Computed values

formula, system, method, remark, formation energy of the final state from the neutral site and gas-phase H₂ [eV]
an O vacancy near the interface of HfO2 on Ga-terminated GaAs(001), "0.1 Å into the GaAs from interface 1, the upper cation-terminated (001) face of GaAs against HfO2, total charge 0, reaction: the O vacancy + H2 → 2 H on its cations", r2SCAN, one path at one site in one model; the products have a lower arrangement; not checked against measurements, 0.71